First-principles data

1. Sn2GeSi3N8 (Pm), -1.2% uniaxial strain along [001]: r²SCAN CBM effective mass 0.35 m_e
2. Al5P4As (Imm2), -2% uniaxial strain along [100]: r²SCAN CBM effective mass 0.33 m_e
3. In4Se3S (P3m1): r²SCAN CBM effective mass 0.12 m_e
4. Na2TaNbO6 (Pmm2), at 9 GPa: PBEsol (remark: doubtful) CBM effective mass 0.39 m_e
5. YInAl2N4 (Cm): WC CBM effective mass 0.20 m_e
6. Hg2Mg3S4Se (R3m), +2% biaxial strain in the (0001) plane, other dimensions held: PW91 CBM effective mass 0.10 m_e
7. BAl5N5P (P3m1), +1.6% uniaxial strain along [0001]: PBEsol CBM effective mass 0.64 m_e
8. Sc3GaN4 (R-3m): PBEsol CBM effective mass 0.33 m_e